Computed values

Q: What does PBEsol on HSE06 geometries give for a Ga_Mg-Sc_Mg pair in magnesia (charge +1, spin 1/2, about C2v symmetry, nucleus: Sc with 6 O at 2.09 to 2.12 Å, part of the defect, 3.07 Å from the atom with the most spin) (remark: transition-metal guests' couplings missed their lab check; this charge is never the stable one)?
A: The isotropic ⁴⁵Sc hyperfine coupling a is 10.1 MHz and the axial ⁴⁵Sc hyperfine coupling b (A∥ = a + 2b) is 0.51 MHz.